| Crystal | Space group | System | Theory | Remark | Result |
|---|---|---|---|---|---|
| amorphous In-Ga-Zn-O (In:Ga:Zn = 2:1:2) | - | Ga atom (bonded to 4 O at 1.80 to 1.88 Å), pristine structure from quench run 7 | HSE06 on r²SCAN geometries | such values missed their lab check; a learned potential made the glass | quadrupole coupling C_Q of ⁷¹Ga -16.3 MHz |
| interstitial F in amorphous In-Zn oxide (In:Zn = 1:5) | - | mean over sites | r2SCAN | a learned potential made the glass; not checked against measurements; a lower hop is often missed; one hop doesn't show how mobile it is | lowest single-hop barrier (charge -1, F moves to another place) 0.93 eV |
| amorphous oxide of Ga and Zn in the atomic ratio 5:1 | - | O atom (neighbours Ga at 1.85 Å (which has 4 O), Ga at 1.92 Å (5 O), Zn at 2.02 Å (4 O)), defect-free quenched configuration #8, spectral broadening 1 eV, measured ZnO peak used as the energy calibration standard | r²SCAN with a full core hole | not checked against measurements; a learned potential made the glass | peak cross-section of the O K-edge absorption (1st of 2 peaks) 1.40 Mb; peak cross-section of the O K-edge absorption (2nd of 2 peaks) 0.77 Mb |
| V2N | P-31m | Be on N's site, the lowest of the inequivalent sites, rich limits set by the pure elements or spontaneous vacancies, ignoring other compounds | optB86b-vdW on r²SCAN geometries | not checked against measurements | solution energy (V-rich, Be from bulk Be) 1.55 eV; solution energy (N-rich, Be from bulk Be) 4.83 eV |